Computed values

Task: estimate the rev-vdW-DF2 result for Ti3S4Te2 (space group P3m1).
Answer: heat of formation -1.23 eV per atom

Task: estimate the PBEsol result for BiInTe3 (space group R3m).
Answer: heat of formation -0.02 eV per atom

Q: What does optPBE-vdW give for BaO6RhW (space group P312)?
A: The density of states N(E) averaged over approximately E_F ± 0.2 eV is 0.510 states/eV per atom, the near-E_F spin polarization is -80.65 % and the maximum local spin moment is 0.587 μB.

Task: estimate the MACE-MPA-0 (machine-learned potential) result for AlFeHfRh (space group F-43m).
Answer: volume 14.6 Å³/atom

Task: estimate the HSE06 result for AuPtSn6 (space group R-3).
Answer: density of states N(E) averaged over approximately E_F ± 0.2 eV 0.324 states/eV per atom

Task: estimate the SCAN+rVV10 result for S4Sn3Te2 (space group P3m1) (-1% equibiaxial strain in (0001)).
Answer: density of states N(E) averaged over approximately E_F ± 0.2 eV 0.284 states/eV per atom, ΔE vs. the undeformed cell 1.488 meV atom⁻¹ and average in-plane stress (tensile positive) -1.004 GPa

Task: estimate the TPSS result for layered LiNiO2 (space group R-3m) (at 8 GPa).
Answer: density of states N(E) averaged over approximately E_F ± 0.2 eV 0.570 states/eV per atom, average band velocity magnitude at E_F 1.757 10⁵ m/s, near-E_F spin polarization 100 % and maximum local spin moment 0.809 μB

Q: What does rigid-ion Morse (force field) give for Ge2MgO7Ti (space group C2) (remark: without LO-TO splitting)?
A: The top zone-centre optical mode is 964 cm⁻¹.